DFT results

The (110) face of ordered PbSe0.5Te0.5 (space group Pmc2_1, no. 26) (9.5 Å thin film) was studied in DFT-PBE, where its VBM depth below vacuum equals 4.4 eV.
The (11-20) face of GdNaSSe (space group R3m, no. 160) (8.1 Å thin film) was studied in DFT-PBEsol, where its VBM depth below vacuum equals 4.8 eV.